Within HSEsol+SOC, Al2ZnPt3Zr3 (0 1 0) (space group Amm2, No. 38) (film thickness 6.1 Å) is found to have a work function of 3.8 eV. Within LDA+SOC, AlFeRuTi (1 1 0) (space group F-43m, No. 216) (film thickness 4.2 Å) is found to have a DOS near EF (about ±0.2 eV) of 1.067 states/eV per atom, a largest atomic spin magnetic moment of 1.428 μ_B and a maximum absolute m_orb over all atomic sites of 0.068 μ_B. Within HSE06, HfWTe4 (space group Cm, No. 8) (remark: doubtful: it includes the strain energy of another functional's geometry) is found to have a formation energy of -0.4 eV atom⁻¹. Within HISS, the (110) surface of Ta2NbMo3 (space group P4/mmm) (9.0 Å film) is found to have a work function of 4.8 eV. RbCl2F (0 1 0) (space group Cm, No. 8) (film thickness 11.5 Å) was studied in LDA, where its electron affinity equals 3.7 eV. Ni4Ti5P4 (space group P-1, No. 2) was studied in r2SCAN, where its unit-cell parameter a equals 3.488 Å, its cell length b equals 7.102 Å and its lattice parameter c equals 7.103 Å. GaAgMg2Ba (space group I4mm, No. 107) was studied in PBEsol, where its lowest ω_opt(Γ) (< 0 if imaginary) equals 82.68 cm^-1. Within r2SCAN, a neutral missing Hf atom (VHf) (site 3 of 3) in ZrHf3C2N2 (space group P4mm, No. 99) (32-site supercell, all Δμ = 0 relative to the elemental phases) (remark: doubtful) is found to have a defect formation energy of 3.9 eV. Within r2SCAN, a (010)-oriented slab of ScAsTe (~8 Å thick, indexed on the ordered crystal's axes, outermost As replaced by Bi) is found to have a theoretical band-gap energy of 0.0 eV. PbHg4Se5 (space group Imm2) was studied in HSE06, where its unit-cell parameter a equals 4.408 Å, its cell length b equals 22.79 Å, its lattice parameter c equals 6.246 Å, its D_calc equals 7.434 g/cm^3, its mean nearest-neighbour (NN) spacing equals 2.697 Å and its minimum atomic pair distance r_min equals 2.665 Å. Within PBEsol, rutile plumbic oxide (0 0 1) (film thickness 8.5 Å) is found to have a γ_surf of 1.3 J m-2. Within r2SCAN, Sn-site Bi (BiSn) in magnesium hexafluorostannate (space group R-3, No. 148) (sublattice concentration 1/4) is found to have a total magnetization of the cell of 1 μ_B. CuHfGe2 (1 0 0) (space group P4/nmm, No. 129) (film thickness 9.4 Å) was studied in HSE06 (remark: doubtful: it includes the strain energy of another functional's geometry), where its γ_surf equals 1.9 J m-2. Au2RhSc (1 0 0) (space group I-4m2, No. 119) (film thickness 4.0 Å) was studied in SG4 (remark: doubtful: it includes the strain energy of another functional's geometry), where its γ_surf equals 1.7 J m-2. Within N12, Au6Sr2Ba (10-10) (space group P6/mmm, No. 191) (film thickness 14.2 Å) (remark: doubtful) is found to have a DOS near EF (about ±0.2 eV) of 0.270 states/eV per atom. Nb-site Re (ReNb) in 1T-niobium(IV) selenide (sublattice concentration 1/9) was studied in r²SCAN+rVV10, where its DOS near EF (about ±0.4 eV) equals 0.388 states/eV per atom.